DFT results

SrCaRuH6 (F-43m, No. 216) by HSE (remark: doubtful: it includes the strain energy of another functional's geometry) -> ΔE_mix vs. Fm-3m Sr2RuH6 and Fm-3m Ca2RuH6 11.02 meV per atom